* HoMnFeCP (space group C2/m, monoclinic): r2SCAN (remark: 4f moments left out) net magnetic moment μ 0.00 μ_B/atom
* FeSi2 (space group Fm-3m, cubic): r2SCAN net magnetic moment μ 0.00 μ_B/atom